reaction HCOOH* → HCO* + OH* on Ir(111) precovered with 1.9 hfac per nm², 1.61 nm² cell, hfac: hexafluoroacetylacetonate
functional: harmonic transition-state theory on optB88-vdW//rev-vdW-DF2
remark: the same calculation in rev-vdW-DF2 missed its lab check on clean surfaces' barriers; any barrier to entering the layer is left out
log10 of the reaction probability per collision from the gas (300 °C, if the layer doesn't block it): -2.4

HCOOH(ads) → CHOH(ads) + O(ads) on MeCp-covered Rh(211) (1.7 MeCp/nm²), supercell area of 1.78 nm²
functional: harmonic transition-state theory on r²SCAN+rVV10//rev-vdW-DF2
remark: the same calculation in rev-vdW-DF2 missed its lab check on clean surfaces' barriers; the layer has a lower arrangement that the search missed; any barrier to entering the layer is left out; the slab's lower magnetic state isn't used
log10 of the reaction probability per collision from the gas (300 °C, if the layer doesn't block it): -1.6

N2H4* dissociation to NH2NH* + H* on Cl/Mo(321) with 7.2 Cl atoms/nm², supercell area of 1.11 nm²
functional: harmonic transition-state theory on rev-vdW-DF2
remark: this method missed its lab check on clean surfaces' barriers; any barrier to entering the layer is left out
log10 of the reaction probability per collision from the gas (300 °C, if the layer doesn't block it): 0.0

reaction Ru(C6H6)(chd)* → Ru(chd)* + C6H6* on Ru(10-15) precovered with 1.2 chd per nm², 1.69 nm² cell, chd: 1,3-cyclohexadiene
functional: harmonic transition-state theory on rev-vdW-DF2
remark: this method missed its lab check on clean surfaces' barriers; DFT didn't follow the whole path; may be too fast, as any rise to the separated fragments isn't counted
log10 of the reaction probability per collision from the gas (300 °C, if the layer doesn't block it): 0.0